Cd4SeTe3 (P4/mmm) was studied in MS2, where its density of states within about 0.2 eV of the Fermi energy equals 0.372 states/eV per atom. Ti2AgZn (I4/mmm) was studied in PET-OMat-S (machine-learned potential), where its wavenumber of the lowest-lying optical phonon at the Brillouin zone centre (negative if imaginary) equals 139.3 cm⁻¹. In2Al2AsN3 (P3m1, trigonal) was studied in TASK, where its theoretical VBM–CBM gap equals 0.00 eV. NiSi2 (Fm-3m) (+2.25% shear strain between [110] and [001]) was studied in LDA, where its density of states within about 0.2 eV of the Fermi energy equals 0.298 states/eV per atom, its Fermi velocity averaged over the Fermi surface equals 6.615 10⁵ m/s, its strain energy Es equals 1.629 meV/atom and its σ_shear equals 1.849 GPa. Ti2RuZn (P4/mmm) (+2% uniaxial strain along [001], other dimensions held) was studied in PBEsol, where its density of states within about 0.2 eV of the Fermi energy equals 0.458 states/eV per atom, its Fermi velocity averaged over the Fermi surface equals 3.159 10⁵ m/s, its strain energy Es equals 3.555 meV/atom and its uniaxial stress (tension positive) equals 3.740 GPa. Within HSE06, wurtzite beryllium oxide (+2.25% shear deformation between [1-100] and [11-20]) is found to have a theoretical smallest valence-to-conduction band gap at the same k-point of 9.550 eV. In experiments on unstrained BeO (P63mc), the band gap is 10.4 eV. Ti3RuAl2N2 (P3m1, trigonal) was studied in r²SCAN, where its ρ_calc equals 5.181 g cm⁻³, its average nearest-neighbor distance ⟨dNN⟩ equals 2.242 angstrom, its a-axis lattice constant equals 3.029 angstrom, its length of lattice vector c equals 13.18 angstrom and its avg. NN distance at the Ru site (3 neighbors) equals 2.040 angstrom. Within LDA, Ni2SnSb (P-6m2, hexagonal) (-1.2% biaxial strain parallel to (0001)) is found to have a density of states within about 0.2 eV of the Fermi energy of 0.492 states/eV per atom and a Fermi velocity averaged over the Fermi surface of 6.461 10⁵ m/s.